DFT results

Within HSE06+D3, C18Br2F10N2S2 in P21/c (at 4 GPa) is found to have a calculated band gap E_g of 2.76 eV.

Within DFT-LDA, Ir12Co2Ni in I4/m is found to have a near-Fermi-level density of states (DOS, window half-width ≈ 0.4 eV) of 1.185 states/eV per atom, a degree of spin polarisation around E_F of -2.38 % and a maximum local spin moment of 1.070 Bohr magnetons.

Sb4N6O in Pnnm was studied in DFT (r2SCAN), where its calculated band gap E_g equals 1.49 eV.

MnO in P63mc (on the lattice of CdO) was studied in PBEsol+DMFT, where its largest persistent d-electron local moment in the paramagnet equals 4.885 Bohr magnetons and its largest equal-time local magnetic moment of any d shell equals 4.897 Bohr magnetons.

Within HSEsol, TaCoPd6 in P-6m2 (on the lattice of TaNbPd6) (remark: doubtful: the run may have ended in a false, metastable or unconverged electronic or spin state) is found to have a near-Fermi-level density of states (DOS, window half-width ≈ 0.2 eV) of 0.417 states/eV per atom and a degree of spin polarisation around E_F of -37.31 %.

Within DFT (r2SCAN), SrAgTeI in P4/nmm is found to have a ΔE_f of -1.18 eV atom⁻¹.

C6H6AlIO2 in P-1 was studied in rVV10, where its bulk modulus B_0 equals 13 GPa.

Within hybrid DFT (HSE06), PbMgSe2 in Pmmn is found to have a calculated band gap E_g of 1.56 eV.